First-principles data

H_i in amorphous InGaZnO4 generated with a cooling rate of 270 K/ps (charge -1, as a hydroxyl whose O is bonded to Zn at 1.97 Å, Ga at 2.13 Å, Ga at 2.28 Å, with the next O 2.01 Å from H) was studied in DFT-r2SCAN (remark: a learned potential made the glass; this method's wavenumbers just missed their lab check), where its harmonic O–H stretch wavenumber equals 3462 1/cm, its r(O–H) equals 0.980 angstrom and its Bader charge on H equals 0.62 e.